{"formula": "GdIrO3", "sg": "No. 44", "xc": "DFT-r2SCAN", "remark": "the magnetic order is undecided", "net spin moment [μ_B/atom]": 0.03}
{"formula": "hexagonal Laves phase NbFe2", "xc": "r²SCAN+rVV10", "net spin moment [μ_B/atom]": 1.47}
{"formula": "Y5Si2", "sg": "No. 12", "case": "non-spin-polarized", "xc": "DFT-r2SCAN", "atomic volume [Å^3/atom]": 27.1}
{"formula": "LiGdHfO4", "sg": "No. 62", "xc": "DFT-r2SCAN", "atomic volume [Å^3/atom]": 12.9}
{"formula": "Sr2Co2ScN3", "sg": "No. 36", "xc": "DFT-r2SCAN", "maximum on-site magnetic moment [μ_B]": 1.41, "magnetization [T]": 0.00, "magnetic energy difference ΔE = E_other − E_FM (lowest-energy other order) [meV per magnetic atom]": -349}
{"formula": "ScSnSbS5", "sg": "P21/m", "xc": "HSE06+D3", "net spin moment [μ_B/atom]": 0.00}
{"formula": "LiScO2", "sg": "R-3m", "xc": "DFT-HSE06", "calculated band gap E_g [eV]": 5.65}
{"formula": "CsSrFe3O6", "sg": "P21", "xc": "r²SCAN+U", "bulk elastic modulus [GPa]": 46}
{"formula": "Ga2TaTe5", "sg": "No. 11", "xc": "r²SCAN+rVV10", "remark": "the magnetic order is undecided", "maximum on-site magnetic moment [μ_B]": 0.12, "magnetization [T]": 0.01, "unsigned degree of spin polarisation at E_F [%]": 52}
{"formula": "La2GeTe4", "sg": "No. 123", "xc": "r²SCAN+rVV10", "net spin moment [μ_B/atom]": 0.00}
{"formula": "YCoRu", "sg": "No. 74", "case": "(103) slab", "xc": "DFT-r2SCAN", "specific surface energy [J/m²]": 1.95}
{"formula": "Zn2InAsN4", "sg": "No. 121", "xc": "DFT-HSE06", "calculated band gap E_g [eV]": 2.16}
{"formula": "MoMn3As3", "sg": "C2/m", "xc": "r²SCAN+rVV10", "mass density [g/cm³]": 6.96, "ΔE vs. competing phases [meV per atom]": 37, "atomisation energy per atom [eV atom⁻¹]": 4.01, "density of states at the Fermi energy [per eV per atom]": 0.44}
{"formula": "L10 MnAl", "case": "double counting: fixed, bands: r2scan, kelvin: 600", "xc": "r²SCAN+DMFT at 600 K with a fixed double counting", "spectral weight on magnetic ions normalised to the total at the poorer edge of the DMFT energy gap, assigned 0 if there is no gap or a broad band sets it [%]": 0.00}
{"formula": "FeMoO3", "sg": "No. 12", "xc": "r²SCAN+U", "stabilisation energy of the lowest-energy order found (collinear or non-collinear) with respect to the candidate's own magnetic order [meV per magnetic atom]": 10.3, "noncollinear stabilization energy with the crystal structure held fixed [meV per magnetic atom]": 6.0, "spin-spin angle θ_ij of the nearest noncollinear pair [degrees]": 103, "stabilisation energy of non-collinear magnetic order with respect to the lowest-energy collinear order [meV per magnetic atom]": 10.3, "energy gain of noncoplanar order over the lowest coplanar or collinear state [meV per magnetic atom]": 0.0, "energy of the FM state above the lowest magnetic order (collinear or noncollinear) [meV per magnetic atom]": 234}
{"formula": "Ag2PtMoTe6", "sg": "No. 162", "xc": "r²SCAN+rVV10", "mass density [g/cm³]": 7.91, "ΔE vs. competing phases [meV per atom]": 223, "atomisation energy per atom [eV atom⁻¹]": 3.37, "density of states at the Fermi energy [per eV per atom]": 0.78}